Within r2SCAN+rVV10, K2As (0001) [R-3m, #166] is found to have an electron work function of 1.6 eV.